Calculated properties

Formula, Space group, System, Theory, Remark, Electron band mass [m_e], measured
rutile TiO2, -, +3.6% shear strain between [110] and [001], DFT (PBEsol), doubtful, 0.83, "unstrained TiO2 (anatase, I41/amd): electron mass = 1 m_e (approximate)"
Na3NbO8, No. 121, -, DFT (PBEsol), -, 2.31, -
ordered Mg0.5Zn0.5O, No. 8, -, DFT (PBE), -, 0.26, -
ordered Sn0.75Si0.25C, No. 215, -0.5% biaxial strain in the (001) plane, DFT (PBE), -, 0.46, -
Ba2TiSnO6, No. 123, -, DFT (PBEsol), -, 0.40, -
MgCdHgSe3, No. 156, "+1.6% biaxial strain in the (11-20) plane, other dimensions held", mBJ, -, 0.15, -
Pb2HfTiO6, No. 160, -, PBE+U, -, 0.30, -
YInGa4Al2N8, Pm, -1.2% uniaxial strain along [100], DFT (PBE), -, 0.20, -
ordered Cd0.25Zn0.75O, No. 8, -, r2SCAN meta-GGA, -, 0.14, -
Föppl-structure LiO, -, +0.5% uniaxial strain along [11-20], DFT (PBE), -, 0.92, -
Pb2ScNbO6, No. 123, -, GLLB-SC, doubtful, 0.59, -
Nb2O5, No. 59, -, r2SCAN meta-GGA, -, 0.68, Nb2O5 (phase not stated): electron mass = 3 m_e (density-of-states)
Pb2SnTiO6, No. 99, +1.2% uniaxial strain along [110], DFT (PBE), -, 0.54, -
delafossite YCuO2, R-3m, at 1.5 GPa, DFT (PBEsol), -, 0.64, -
RbO4Cl, No. 216, -1.2% biaxial strain in the (001) plane, mBJ, -, 1.09, -
ZrGe2SiO8, C2, -, DFT (PBEsol), -, 0.64, -
Ge3SSeTe, I4mm, -, DFT-LDA, doubtful: the gap is so narrow that the bands may be inverted, 0.19, -
Si2GeO6, No. 5, "-3% biaxial strain in the (001) plane, other dimensions held", DFT (PBEsol), -, 0.51, -
ordered Ga0.75Al0.25N, No. 160, -, r2SCAN meta-GGA, -, 0.21, -
PbBrI, -, 2D sheet, PBE+D3(BJ), -, 0.31, -
ordered Al0.5Ga0.5P, No. 156, "+2% biaxial strain in the (0001) plane, other dimensions held", PBE+D4, -, 0.14, -
ordered ZrS1.5Se0.5, -, 2D sheet, r2SCAN meta-GGA, doubtful, 5.66, -
NaScHf2O6, No. 121, at 4 GPa, DFT (PBE), doubtful, 4.16, -
ordered MgSe0.2Te0.8, No. 82, -, DFT (PBE), -, 0.17, -
YAgSe2, P212121, -, DFT (PBEsol), -, 1.08, -
Ca4HfN4, P-1, +1% biaxial strain in the (100) plane, DFT (PBEsol), -, 0.38, -
InGa2Al2Sb5, No. 44, -, PBE+D3(BJ), -, 0.03, -
Mg2CdZnTe4, No. 1, -, DFT (PBE), -, 0.12, -
Li2LuCl5, No. 87, "-2.25% uniaxial strain along [110], other dimensions held", WC, doubtful, 1.06, -
Sc3In2AlN6, No. 156, -0.75% biaxial strain in the (0001) plane, DFT (PBEsol), -, 0.37, -
YScGa4N6, No. 8, -0.8% biaxial strain in the (100) plane, DFT-LDA, -, 0.59, -
Mg2ZnO3, P-3m1, +2.4% biaxial strain in the (0001) plane, DFT (PBE), -, 0.31, -